Computed values

We ran DFT-r2SCAN on an ordered alloy with tellurium at a site fraction x = 1/8 on the arsenic sublattice of AsGa (No. 216) (neutral Ga8As7Te cell of symmetry F-43m, in tension along [111], other stresses relaxed) and found that its volume change at 1% tensile strain is 0.3 %, its volume change at 2.5% tensile strain is 1.1 %, its volume change at 5% tensile strain is 2.5 %, its volume change at 7.5% tensile strain is 4.2 %, its volume change at 10% tensile strain is 6.0 % and its volume change at 12.5% tensile strain is 7.8 %.
When GaP (No. 216) (in shear on (111) along [11-2], other stresses relaxed) is calculated with DFT-r2SCAN, the volume strain ε_V under 42% applied shear strain is -4.8 %, the volume strain ε_V under 45.5% applied shear strain is -5.8 %, the volume strain ε_V under 49% applied shear strain is -6.8 % and the volume strain ε_V under 52.5% applied shear strain is -7.9 %.
When O₂Si (No. 92) (α-cristobalite structure, in shear on (011) along [100], other stresses relaxed) is calculated with DFT-r2SCAN, the volume strain ε_V under 1.4% applied shear strain is 0.0 %, the volume strain ε_V under 3.5% applied shear strain is -0.1 %, the volume strain ε_V under 7% applied shear strain is -0.9 %, the volume strain ε_V under 10.5% applied shear strain is -2.0 %, the volume strain ε_V under 14% applied shear strain is -3.3 % and the volume strain ε_V under 17.5% applied shear strain is -4.7 %.
We ran DFT-r2SCAN on Al₂Pt (No. 225) (fluorite-type structure, in compression along [100], other stresses relaxed) (remark: past the first instability in r2SCAN) and found that its change in volume when compressed to 12% strain is -3.7 %, its change in volume when compressed to 14% strain is -4.6 %, its change in volume when compressed to 16% strain is -5.4 %, its change in volume when compressed to 18% strain is -6.1 %, its change in volume when compressed to 20% strain is -6.7 % and its change in volume when compressed to 22% strain is -7.6 %.
We ran DFT-r2SCAN on HfC (Fm-3m) (in tension along [100], other stresses relaxed) (remark: past the first instability in r2SCAN) and found that its volume change at 25% tensile strain is 18.5 %.
We ran DFT-r2SCAN on CSi (No. 216) (in compression along [100], other stresses relaxed) and found that its change in volume when compressed to 0.8% strain is -0.4 %, its change in volume when compressed to 2% strain is -1.0 %, its change in volume when compressed to 4% strain is -1.9 %, its change in volume when compressed to 6% strain is -2.8 %, its change in volume when compressed to 8% strain is -3.6 % and its change in volume when compressed to 10% strain is -4.4 %.
When CW (No. 187) (WC-type structure, under a constant hydrostatic pressure of 4 GPa, in tension along [2-1-10], other stresses relaxed, stress and strain counted from the hydrostatic state) is calculated with DFT-r2SCAN, the volume change at 15% tensile strain is 7.7 %, the volume change at 17.5% tensile strain is 8.8 %, the volume change at 20% tensile strain is 9.9 %, the volume change at 22.5% tensile strain is 10.5 %, the volume change at 25% tensile strain is 10.9 % and the volume change at 27.5% tensile strain is 11.1 %.
We ran DFT-r2SCAN on CdTe (No. 216) (in shear on (001) along [110], other stresses relaxed) and found that its volume strain ε_V under 21% applied shear strain is -1.5 %, its volume strain ε_V under 24.5% applied shear strain is -2.0 %, its volume strain ε_V under 28% applied shear strain is -2.6 %, its volume strain ε_V under 31.5% applied shear strain is -3.1 %, its volume strain ε_V under 33.7% applied shear strain is -3.0 % and its volume strain ε_V under 35% applied shear strain is -3.2 %.
We ran DFT-r2SCAN on an ordered alloy with N on 1 of 8 P sites in InP (F-43m) (neutral In8P7N cell of symmetry F-43m, in shear on (111) along [11-2], other stresses relaxed) and found that its volume strain ε_V under 21% applied shear strain is -1.7 %, its volume strain ε_V under 24.5% applied shear strain is -2.4 %, its volume strain ε_V under 28% applied shear strain is -3.1 %, its volume strain ε_V under 31.5% applied shear strain is -4.0 %, its volume strain ε_V under 33.2% applied shear strain is -4.6 % and its volume strain ε_V under 35% applied shear strain is -5.5 %.
We ran DFT-r2SCAN on Ru (No. 225) (in shear on (110) along [1-10], other stresses relaxed) and found that its volume strain ε_V under 1.4% applied shear strain is 0.0 %, its volume strain ε_V under 3.5% applied shear strain is 0.0 %, its volume strain ε_V under 7% applied shear strain is 0.2 % and its volume strain ε_V under 10.5% applied shear strain is 0.4 %.
When Mo₅Si₃ (No. 140) (W5Si3-type structure, in tension along [001], other stresses relaxed) is calculated with DFT-r2SCAN (remark: past the first instability in r2SCAN), the volume change at 40% tensile strain is 22.3 %, the volume change at 42.5% tensile strain is 23.7 % and the volume change at 45% tensile strain is 25.1 %.
We ran DFT-r2SCAN on Si (No. 194) (hexagonal-diamond structure, in shear on (0001) along [2-1-10], other stresses relaxed) and found that its volume strain ε_V under 1.4% applied shear strain is 0.0 %, its volume strain ε_V under 3.5% applied shear strain is 0.0 %, its volume strain ε_V under 7% applied shear strain is -0.1 %, its volume strain ε_V under 10.5% applied shear strain is -0.3 %, its volume strain ε_V under 14% applied shear strain is -0.6 % and its volume strain ε_V under 17.5% applied shear strain is -0.9 %.